r2SCAN meta-GGA run on Ca3SnO2 (space group P6_3/mmc, no. 194) finished: bulk modulus = 80 GPa